At the DFT (PBEsol) level, Mn diffusion along the coincidence interface of Cu(111) with bcc Ta(110) (surface cell ratio 14:10, misorientation 10.2°, Ta strain ε1 = 3.1%, ε2 = -2.7%) (remark: the same calculation in r2SCAN missed its lab check; an idealized interface) shows a migration barrier of the Mn interstitial or interstitialcy (along [-101]) of 0.80 eV and a migration barrier of the Mn interstitial or interstitialcy (along [1-21]) of 0.80 eV.